DFT results

| Crystal | Symmetry | System | Theory | Result |
|---|---|---|---|---|
| AlB2-type MoB2 | - | +3% biaxial strain parallel to (11-20), zero out-of-plane strain | r²SCAN | density of states within about 0.2 eV of the Fermi level 0.523 states/eV per atom; mean Fermi velocity 6.188 10⁵ m/s; energy relative to the unstrained cell 33.86 meV/atom; mean in-plane stress, positive in tension 19.34 GPa |
| W5Co | #65 | -1.5% axial strain in the [100] direction | PBEsol+DMFT | largest lasting moment of a d shell in the paramagnet 1.041 μB; largest instantaneous moment of a d shell 1.670 μB; mass enhancement of the quasiparticles 2.143 |
| Ca2PtNiO6 | #148 | - | HSE06 | calculated band gap 1.07 eV |
| V3Ru2 | #123 | biaxial ε∥ = -2%, (110) plane | r²SCAN | density of states within about 0.2 eV of the Fermi level 0.994 states/eV per atom; mean in-plane stress, positive in tension -8.944 GPa |
| h-BN | P63/mmc | -4.5% biaxial strain in the (0001) plane | LDA | mean electron effective mass 0.49 electron masses |
| Ga5Al3NSb7 | #25 | - | PBEsol | volume 25.8 Å³ per atom |
| C10Cl8 | P21/c | - | r2SCAN+D3(BJ) | mean distance from the Cl site to its first shell of neighbours 1.714 Å |
| BaPbTi2O6 | Amm2 | at 10 GPa | PET-MAD-S 1.6 (machine-learned potential) | volume 11.9 Å³ per atom |